{"compound": "bixbyite In2O3", "space_group": "Ia-3", "system": "Y on In's site, C2-symmetric In site, charge +2, no free-carrier scattering", "method": "r²SCAN + T-matrix and Boltzmann transport", "remark": "this method missed its lab check on dopants that give free carriers; the defect's scattering is probably a little low", "lattice thermal conductivity at 300 K (1e17 defects/cm³) [W/(m K)]": 13.4, "lattice thermal conductivity at 300 K (1e18 defects/cm³) [W/(m K)]": 13.4, "lattice thermal conductivity at 300 K (1e19 defects/cm³) [W/(m K)]": 13.1, "lattice thermal conductivity at 300 K (1e20 defects/cm³) [W/(m K)]": 11.1, "lattice thermal conductivity at 300 K (1e21 defects/cm³) [W/(m K)]": 6.31}
{"compound": "an extra Cl atom in amorphous Ru37Ta37N26", "system": "in one cell, at the most stable site, with nearby atoms N 2.64, Ta 2.64, Ta 2.66, Ta 2.69, N 2.77, Ta 2.82, N 2.88, N 2.89, N 2.90, Ta 2.92, Ta 3.36 Å away", "method": "DFT (r2SCAN)", "remark": "a learned potential made the glass", "vibrational frequency of Cl in the fixed host (lowest of three modes) [cm⁻¹]": 180, "vibrational frequency of Cl in the fixed host (middle of three modes) [cm⁻¹]": 214, "vibrational frequency of Cl in the fixed host (highest of three modes) [cm⁻¹]": 293}
{"compound": "the reaction Hf(CH3O)(MeCp)2(NH)* → Hf(MeCp)2(NH)* + CH3O* on Hf/N-terminated HfN(100)", "method": "harmonic transition-state theory on r²SCAN+rVV10//rev-vdW-DF2", "remark": "the same calculation in rev-vdW-DF2 missed its lab check on barriers; the barrier may be too low, as DFT didn't follow the whole path", "log10 of the forward rate constant in s⁻¹ (200 °C)": -1.2, "log10 of the forward rate constant in s⁻¹ (300 °C)": 1.2, "log10 of the forward rate constant in s⁻¹ (400 °C)": 3.0}
{"compound": "cubic boron nitride (BN)", "space_group": "F-43m, No. 216", "system": "silicon on the boron site at the undissociated screw dislocation, b = 1/2⟨110⟩, line direction ⟨110⟩, lowest-energy core structure found, one defect per 10.2 Å of line", "method": "HSE06 on r²SCAN geometries", "remark": "the same calculation in r2SCAN missed its lab check in Si", "binding energy to the dislocation (positive if they attract, charge +1) [eV]": 1.01}
{"compound": "zinc-blende GaP", "space_group": "F-43m", "system": "N on P's site next to a vacancy of P, charge 0, spin 1/2, about C1 symmetry, nucleus: P with 4 Ga at 2.34 to 2.44 Å, 2.44 Å from the atom with the most spin", "method": "PBEsol on HSE06 geometries", "remark": "this charge is never the stable one; the isotropic part lacks core polarization; in a test radical the isotropic part was over 25% off the all-electron value", "isotropic ³¹P hyperfine coupling a [MHz]": 146, "axial ³¹P hyperfine coupling b (A∥ = a + 2b) [MHz]": 18.6}
{"compound": "In/Y co-doped rocksalt AlN with 4.17% In and 4.17% Y on the cation sites", "system": "fully relaxed Al44In2Y2N48 supercell, one special quasi-random structure", "method": "r²SCAN+rVV10", "volume per cation site [Å³]": 17.43}
{"compound": "wurtzite gallium nitride", "space_group": "P63mc, No. 186", "system": "Ca_Ga-Mg_Ga, charge 0, spin 1, about C1 symmetry, nucleus: Ga with 4 N at 1.93 to 1.94 Å, 1.93 Å from the atom with the most spin", "method": "DD-PBE0 on HSE06 geometries", "remark": "the isotropic part lacks core polarization", "isotropic ⁶⁹Ga hyperfine coupling a [MHz]": -48.4, "axial ⁶⁹Ga hyperfine coupling b (A∥ = a + 2b) [MHz]": 0.81}
{"compound": "orthorhombic Ag2Ca", "space_group": "Imma, No. 74", "method": "r²SCAN + spin-orbit coupling + Boltzmann transport", "remark": "the same calculation in r2SCAN missed its lab check", "phonon-limited resistivity at 373 K (along a) [μΩ cm]": 7.35, "phonon-limited resistivity at 373 K (along b) [μΩ cm]": 13.6, "phonon-limited resistivity at 373 K (along c) [μΩ cm]": 10.4, "phonon-limited resistivity at 373 K (averaged over directions) [μΩ cm]": 9.80}
{"compound": "Al_4 cluster on α-cristobalite SiO2(101) (2.4 OSiMe3/nm², 2.4 OH/nm²)", "system": "minimum-energy configuration found, non-reacted with the surface", "method": "rev-vdW-DF2", "remark": "the same calculation in r2SCAN+rVV10 missed its lab check; may include a change of the surface itself; an atom lies within the surface; rests on an intact structure that is metastable against reacting with the surface", "energy per atom relative to the bulk metal [eV]": 1.64, "binding energy per atom against free atoms (positive if bound) [eV]": 1.71, "energy to split into adsorbed clusters of 2 and 2 atoms [eV]": 2.55}
{"compound": "oxidation of the Si–Si bond in the silicon cluster model SiF3-SiH2OH by HO2⁻ in aqueous solution", "system": "3 additional explicit water molecules, 1 M etchant, stepwise oxidation", "method": "ωB97M-V/C-PCM//B3LYP-D4", "remark": "this method missed its lab check; the change with temperature is unreliable", "log10 of the Eyring rate per bond in s⁻¹ (80 °C, 1 mol/L of etchant)": 2.7}
{"compound": "monoclinic hafnium oxide", "space_group": "P21/c, No. 14", "system": "In_Hf-N_O, charge +1, spin 1/2, on the O site with 3 Hf at a mean 2.08 Å, about C1 symmetry, nucleus: Hf with 6 O at 2.05 to 2.24 Å and 1 N at 2.25 Å, 2.25 Å from the atom with the most spin", "method": "PBEsol on HSE06 geometries", "remark": "the isotropic part lacks core polarization", "isotropic ¹⁷⁷Hf hyperfine coupling a [MHz]": -13.8, "axial ¹⁷⁷Hf hyperfine coupling b (A∥ = a + 2b) [MHz]": -0.65}
{"compound": "indium zinc oxide (amorphous, 2 In per 1 Zn)", "system": "O atom (bonded to 1 In and 2 Zn; 3.79 Å from the defect) at interstitial H (charge -1; as H on metal; nearest metals Zn at 1.6 Å, Zn at 1.7 Å, In at 2.9 Å, In at 3.3 Å and Zn at 3.6 Å)", "method": "LAK on r²SCAN geometries", "remark": "such values missed their lab check; a learned potential made the glass; usually not the lowest form at this charge; includes a lasting rearrangement of the glass; the sign means little, as η is near 1", "quadrupole coupling C_Q of ¹⁷O [MHz]": -2.26}
{"compound": "amorphous In-Zn oxide (In:Zn = 5:1)", "system": "H atom (of a hydroxyl; nearest O at 0.975 and 1.98 Å; its O has In at 2.18 Å (which has 6 O), In at 2.29 Å (6 O), In at 2.56 Å (6 O)) at interstitial H (charge +1; as a hydroxyl; nearest metals Zn at 2.5 Å, In at 2.6 Å, In at 2.7 Å, In at 2.9 Å and In at 3.1 Å)", "method": "DFT (r2SCAN)", "remark": "such values missed their lab check, which had only other elements; a learned potential made the glass", "quadrupole coupling C_Q of ²H [MHz]": 0.265, "field-gradient asymmetry η": 0.01}
{"compound": "a-InGaZnO4 (6.9 OH/nm²)", "system": "F atom (in a molecule with no bond to the surface; bonded to Xe; accepting an H bond from O; one of 2 alike) of intact adsorbed XeF2, 0.86 nm⁻² coverage", "method": "r²SCAN ΔSCF on r²SCAN+rVV10 geometries", "remark": "its lab check passed, but had no case like this; one small patch, and a learned potential made the glass; the surface is metastable, as it has a lower form; at best metastable, as a reacted form is lower; less sure, as electrons probably drifted into a level that the hole pulls down; a charge-transfer final state, so the main line may lie higher", "core-level F 1s binding energy (from the vacuum level of the adsorbate-free surface, calibrated to one measured line) [eV]": 690.03}
{"compound": "WC-type TaN with Al substituted on Ta sites at the (11-21) twin boundary", "system": "areal solute density 1/0.66 nm⁻²", "method": "DFT-PBEsol", "remark": "not checked against measurements", "Rice-Wang change in the work of separation per solute atom (negative if embrittling) (solute left where the cleavage finds it) [eV]": -1.90}
{"compound": "decomposition of adsorbed RhCl(CO)2 to adsorbed RhCl(CO) and adsorbed CO on Rh(111) with 11.9 preadsorbed Al atoms per nm²", "system": "1.01 nm² surface supercell", "method": "rev-vdW-DF2", "remark": "this method missed its lab check on clean surfaces' barriers; a bond is so stretched that an adsorbate may be little more than its pieces; an adsorbed state may be short-lived; it may split as it lands; the search may have missed a lower arrangement of the layer", "activation barrier from the adsorbed reactant [eV]": 0.70}
{"compound": "an O vacancy in amorphous Sn-Zn oxide (Sn:Zn = 1:1)", "system": "mean over sites", "method": "DFT (r2SCAN)", "remark": "a learned potential made the glass; not checked against measurements", "lowest single-hop barrier (charge +2, the vacancy moves) [eV]": 0.52}
{"compound": "SiH3N(CH3)2* dissociation into SiH2N(CH3)2* and H* on the Si-terminated (112) surface of tetragonal WSi2 with 12.9 preadsorbed O atoms per nm²", "system": "1.24 nm² surface supercell", "method": "harmonic transition-state theory on RPBE//rev-vdW-DF2", "remark": "the surface itself rearranges; may include a further rebuilding of the surface; any barrier to entering the layer is left out; may be too fast, as any rise to the separated fragments isn't counted", "log10 of the reaction probability per collision from the gas (300 °C, if the layer doesn't block it)": -18.1}
{"compound": "amorphous ZrO2", "system": "reaction Zr-O + H2S → Zr-SH + H-O of one molecule with one Zr-O bond, mean over 2 typical bonds", "method": "r²SCAN on r²SCAN+rVV10 geometries", "remark": "barely checked against measurements; a learned potential made the glass; probably about 0.2 eV too low, to judge by coupled cluster on molecules; the search is unsure in glasses with a metal; many such bonds gave no path; the molecule may have easier ways to react; at some sites the attacked bond doesn't fully break; at some sites a higher saddle may lie on the way", "transition-state energy (relative to the free gas and the empty glass) [eV]": 3.91}
{"compound": "bare W(110)", "system": "ordered monolayer of the thiol C8H18S (R-SH → RS* + ½ H2, R = octyl)", "method": "BEEF-vdW on rev-vdW-DF2 geometries", "remark": "not checked against measurements; a small difference, which magnifies errors", "reaction energy per added molecule (on going from 3.54 to 4.04 per nm², negative if favourable) [eV]": -2.1}
{"compound": "undercoordinated Si atom (two bonds to O, one to Si, one dangling) near the boundary between SiO2 and the (110) surface of Si0.75Ge0.25 strained to a Si substrate", "system": "1.4 Å into the amorphous SiO2 from interface 1, total charge 0, reaction: Si• + NH3 → Si-NH2 + H", "method": "DFT (r2SCAN)", "remark": "one path at one site in one model; the bonds that change differ from those named; the released atom ends up bonded, not free; only one step of a longer route, starting from an intermediate; only H's modes are counted; not checked against measurements", "zero-point correction to the forward barrier (with hydrogen) [eV]": -0.248, "zero-point correction to the forward barrier (with deuterium) [eV]": -0.176, "zero-point correction to the reverse barrier (with hydrogen) [eV]": -0.048, "zero-point correction to the reverse barrier (with deuterium) [eV]": -0.034}
{"compound": "cubic yttrium oxide", "system": "Hf_Y-H_i, charge q = 0, host site Y (CN 6, d(Y–O) = 2.28 Å)", "method": "DFT (r2SCAN)", "remark": "such values missed their lab check", "initial-state O 1s binding-energy shift from the perfect crystal (one atom 0.9 Å from the defect's centre) [eV]": 0.23, "initial-state O 1s binding-energy shift from the perfect crystal (one atom 2.4 Å from the defect's centre) [eV]": 0.33, "initial-state O 1s binding-energy shift from the perfect crystal (one atom 2.8 Å from the defect's centre, the 3rd highest in value of 3 sorts there) [eV]": -0.11, "initial-state O 1s binding-energy shift from the perfect crystal (one atom 2.8 Å from the defect's centre, the 2nd highest in value of 3 sorts there) [eV]": -0.02, "initial-state O 1s binding-energy shift from the perfect crystal (one atom 2.8 Å from the defect's centre, the highest in value of 3 sorts there) [eV]": 0.36, "initial-state O 1s binding-energy shift from the perfect crystal (one atom 3.3 Å from the defect's centre) [eV]": 0.35}
{"compound": "a single Au adatom on Pt(111) under 1.5% of biaxial compression", "method": "DFT-PBEsol", "remark": "not checked against measurements", "hopping diffusion barrier in the easiest direction [eV]": 0.181}
{"compound": "HF/IrSi(011) (b < a < c setting, Si-terminated) with 5.1 F/nm² preadsorbed", "system": "1.57 nm² surface supercell", "method": "RPBE//rev-vdW-DF2", "remark": "the same calculation in rev-vdW-DF2 missed its lab check on clean surfaces", "adsorption energy (negative if bound) [eV]": -0.03, "change in adsorption energy from the clean surface (positive if weaker) [eV]": 0.09}